We ran r²SCAN on the (100) Ga₅As₄Sb surface (I-4) (film 13.6 angstroms in thickness) and found that its calculated bandgap energy is 1.19 eV. We ran LDA on neutral antisite zinc on the bromine sublattice in a sheet of zinc bromide (36-atom simulation cell) and found that its total spin magnetic moment of the cell is 1 Bohr magnetons and its largest atomic spin magnetic moment is 0.309 Bohr magnetons. When the (010) RuSb surface (Pnma) (film 3.8 angstroms in thickness) is calculated with HSE06, the vacuum work function is 4.85 eV. We ran HISS on the (100) Fe₄YAs₂ surface (P4₂/mnm) (film 3.6 angstroms in thickness) (remark: doubtful) and found that its vacuum work function is 4.27 eV. We ran PBEsol on the (010) Zn₄SSe₃ surface (Cm) (film 5.9 angstroms in thickness) and found that its calculated Eg^dir is 2.076 eV. We ran BEEF-vdW on platinum-site palladium in PtIr₃ (P4/mmm) (1 out of 8) and found that its substitution energy E_sub is 0.12 eV. We ran HSE06 on ZnNb₃ (Pm-3n) and found that its density of electronic states g(E) within roughly 0.4 eV on either side of the Fermi level is 0.962 states/eV per atom. When a neutral Li interstitial in HfSn2SiO8 (Immm) (24-atom cell) is calculated with r²SCAN, the largest atomic shift in the host crystal is 0.443 angstrom. When the (10-10) ScKSe₂ surface (P-3m1) (film 13.6 angstroms in thickness) is calculated with LAK, the calculated bandgap energy is 2.21 eV. When calcium-site yttrium in cubic perovskite rubidium calcium hydride (doped with 12.5% yttrium) is calculated with N12-SX, the calculated largest gap near EF is 4.033 eV and the calculated energy gap between occupied and unoccupied states is 0.000 eV. When nitrogen-site fluorine (next to 3 Hf and 3 Sc) in Hf₂Sc₃N₄ (C2/m) (1 out of 12) is calculated with r²SCAN, the density of electronic states g(E) within roughly 0.4 eV on either side of the Fermi level is 0.328 states/eV per atom. When Al₃Au₂IrZrHf₂ (Amm2) is calculated with r2SCAN+D3(BJ)-ATM, the density of electronic states g(E) within roughly 0.4 eV on either side of the Fermi level is 0.480 states/eV per atom. When Au₃In (Fm-3m) is calculated with r²SCAN, the calculated density is 15.85 g/cm³, the average nearest-neighbor distance ⟨dNN⟩ is 2.885 angstrom, the lattice parameter a is 6.663 angstrom, the average distance d_avg from Au to the 8 nearest atoms is 2.885 angstrom and the average distance d_avg from In to the 8 nearest atoms is 2.885 angstrom. We ran HSE06 on the (100) RhIrBaB₂ surface (I-4m2) (film 5.8 angstroms in thickness) (remark: doubtful: it includes the strain energy of another functional's geometry) and found that its specific surface energy is 1.66 J m⁻². We ran HSE06 on CuAgBaAs₂ (P4/nmm) and found that its calculated bandgap energy is 0.00 eV. When a sheet of H2CoO2 (P-3m1) (1 layer) is calculated with rev-vdW-DF2, the density of electronic states g(E) within roughly 0.2 eV on either side of the Fermi level is 0.857 states/eV per atom, the spin polarization around the Fermi energy is -99.54 % and the largest atomic spin magnetic moment is 2.606 Bohr magnetons. We ran WC on the (010) surface of SrPd2Bi (Pna21) (9.7 Å film) and found that its vacuum work function is 3.24 eV. We ran r²SCAN on a neutral Rb-on-K antisite in Rb2KNiF6 (Fm-3m) (40-atom cell) and found that its density of electronic states g(E) within roughly 0.4 eV on either side of the Fermi level is 0.162 states/eV per atom, its spin polarization around the Fermi energy is 99.63 %, its total spin magnetic moment of the cell is 4 Bohr magnetons and its largest atomic spin magnetic moment is 0.981 Bohr magnetons. We ran HSE06 on the (11-20) VMnCsCl₆ surface (P312) (film 9.5 angstroms in thickness) and found that its conduction band minimum below the vacuum level is 4.97 eV. When the (10-10) InAg₃Mg₂ surface (P-3m1) (film 4.1 angstroms in thickness) is calculated with HSE06, the calculated bandgap energy is 0.00 eV. When Sn₄Pt₄Ba₃ (I-42m) is calculated with r2SCAN+SOC, the density of electronic states g(E) within roughly 0.4 eV on either side of the Fermi level is 0.585 states/eV per atom. We ran PBEsol on tin-site indium (6-fold site) in Sn₂Ca (R-3m) (doped with 25% indium) and found that its density of electronic states g(E) within roughly 0.4 eV on either side of the Fermi level is 0.379 states/eV per atom. We ran PET-OMat-S (machine-learned potential) on ZnHgMg₂Se₃S (Cm) and found that its polycrystalline shear modulus in the Voigt-Reuss-Hill approximation is 18.38 GPa, its E_Hill is 48.97 GPa, its ω_max(Γ) of the simulation cell is 317.0 cm⁻¹, its alloy formation enthalpy from the I-42m parent compounds Mg₂HgZnSe₄ and Mg₂HgZnS₄ is 3.413 meV atom⁻¹, its VRH Poisson's ratio is 0.332 and its isotropic aggregate VP is 3.960 km s⁻¹. We ran HSE06 on W substituting for Mo in Nb3MoRu (C2/c) (1 in 6) and found that its density of electronic states g(E) within roughly 0.4 eV on either side of the Fermi level is 0.336 states/eV per atom.